Simulation summary

Task: estimate the r2SCAN+rVV10 result for Pm-3m ScPt(110) on I4/mmm WSi2(001).
Answer: work of separation 3.44 J/m², shortest distance across 2.40 Å and contact potential -0.89 eV